{"formula": "V4CrFe3", "sg": "#5", "xc": "r2SCAN", "mean bond length at the Cr site for 8-fold coordination [Å]": 2.474, "mean bond length at the Fe site for 8-fold coordination [Å]": 2.487}
{"formula": "V3Cr4W5", "sg": "#44", "xc": "r2SCAN", "mean bond length at the Cr site for 8-fold coordination [Å]": 2.608}